When Pn-3m SiC2N4(110) on P31c Si3N4(10-10) is calculated with r²SCAN+rVV10, the work of separation is 0.892 J/m², the shortest distance across is 1.72 Å and the interface dipole is -0.477 eV.
When the CeO<sub>2</sub>(111)/Bi<sub>2</sub>Te<sub>2</sub>Se(0001) interface is calculated with r²SCAN+rVV10, the work of separation is 0.294 J/m², the shortest distance across is 3.08 Å and the interface dipole is 0.0505 eV.
We ran r²SCAN+rVV10 on the NiSb<sub>2</sub>(101)/Dy(10-11) interface and found that its work of separation is 2.53 J/m², its shortest distance across is 2.95 Å and its contact potential is 1.44 eV.
When Pnma GeSe(100) on Pnnm InS(010), fit 3 is calculated with r²SCAN+rVV10, the work of separation is 0.269 J/m², the shortest distance across is 3.23 Å and the interface dipole is -0.253 eV.
We ran r²SCAN+rVV10 on the Ag<sub>3</sub>PSe<sub>4</sub>(010)/LaOF(101) interface and found that its work of separation is 0.568 J/m², its shortest distance across is 2.30 Å and its interface dipole is 0.964 eV.
When the TiSi(110)/YCo<sub>5</sub>(10-10) interface is calculated with r²SCAN+rVV10, the work of separation is 3.86 J/m², the shortest distance across is 2.24 Å and the contact potential is -0.775 eV.
We ran r²SCAN+rVV10 on P63/mmc CuAlO2(11-20) on P42/mnm SnO2(101) and found that its work of separation is 1.88 J/m², its shortest distance across is 1.76 Å and its interface dipole is -1.07 eV.
We ran r²SCAN+rVV10 on the In(101)/PtSi(011) interface and found that its work of separation is 1.57 J/m², its shortest distance across is 2.64 Å and its contact potential is -1.05 eV.
We ran r²SCAN+rVV10 on the TbMg(110)/TiSi<sub>2</sub>(021) [Cmcm] interface and found that its work of separation is 2.81 J/m², its shortest distance across is 2.55 Å and its contact potential is -1.23 eV.
When F-43m TiCoSb(100) on Pm-3m BaSnO3(100), fit 2 is calculated with r²SCAN+rVV10, the work of separation is 2.29 J/m², the shortest distance across is 1.84 Å and the interface dipole is 0.255 eV.
We ran r²SCAN+rVV10 on the Fe(111)/SrZnO<sub>2</sub>(001) interface (remark: this method failed a lab check: work of separation) and found that its work of separation is 1.83 J/m².
We ran r²SCAN+rVV10 on the Ag(100)/Pr<sub>2</sub>O<sub>2</sub>S(0001) interface (remark: this method failed a lab check: work of separation) and found that its work of separation is 0.790 J/m².